{"formula": "SrPt2Zn3", "sg": "P6/mmm", "xc": "r2SCAN+SOC", "volume [Å³ per atom]": 18.3}
{"formula": "Sr2Fe2OS2Cl2", "sg": "I4/mmm", "case": "uniaxial strain ∥ [001]: -1%", "xc": "MACE-MPA-0 (machine-learned potential)", "energy relative to the unstrained cell [meV/atom]": 0.441, "uniaxial stress, positive in tension [GPa]": -0.657}